compound, space group, theory, direct absorption onset at α = 1 μm⁻¹ [eV], calculated blueshift of the absorption onset from the bandgap [eV], direct absorption onset at α = 10 μm⁻¹ [eV], direct absorption coefficient at 589 nm [per μm], ideal solar cell efficiency for a 0.5 μm thick absorber with direct absorption only [%]
C12H22N2O3S, Pc, r2SCAN+rVV10 shifted to the HSE06 gap, 4.64, 0.02, 4.64, 0.00, 0.0